Simulation summary

Crystal  Space group  Case  Theory  Result  experiment
Y2Sc5InN8  P4/mmm, No. 123  -  DFT-PBEsol  elastic constant C33 372.6 GPa; elastic constant C44 138.1 GPa; Poisson's ratio (Hill average) 0.217; longitudinal speed of sound in a polycrystal 8.371 km/s; transverse speed of sound in a polycrystal 5.035 km/s; elastic Debye temperature 720.3 K  -
spinel Sn3N4  Fd-3m, No. 227  -  DFT-PBEsol  density 7.354 g/cm³; mean distance to the nearest neighbour 2.128 Å; lattice constant a 9.064 Å; mean distance from the Sn site to its first shell of neighbours 2.166 Å  density 7.42 g/cm³ (γ, spinel), a = 9.037 Å (γ, spinel)
CuPt-ordered In2PAs  R3m  +1.5% biaxial strain in the (10-10) plane  hybrid DFT (HSE06)  calculated band gap 0.58 eV  -
Ga6BSi2  P-62m, No. 189  -  PET-OMat-S (machine-learned potential)  formation energy 0.34 eV/atom  -
Al2O3  P-3m1, No. 164  -  DFT-PBEsol  density 3.439 g/cm³; mean distance to the nearest neighbour 1.862 Å; lattice constant a 2.874 Å; lattice constant c 6.883 Å; mean distance from the Al site to its 7 nearest neighbours 2.098 Å  Al2O3 (R-3c): density 3.98 g/cm³ (ceramic, sintered)
CdN2  I4/mmm, No. 139  -  DFT (LDA)  volume 32.3 Å³/atom  -
Ni3SO6  R3  on the lattice of Ni3SeO6  DFT-PBEsol  magnetic moment 0.60 μB/atom  -
Li5AgO2S  P4/mmm, No. 123  uniaxially strained by +1.5% along [100]  PBE0@PBE  calculated smallest direct gap 4.273 eV  -